Calculated properties

DFT (r2SCAN) predicts that the rubidium potassium palladium fluoride RbKPd₂F₆ (Pmma, #51) has a volume of 16 Å3/atom.